orthorhombic InNbO4 [Pnc2], neutral In-on-Nb antisite defect, 24-atom cell, from the pure elements | PBEsol | E_form: 8.27 eV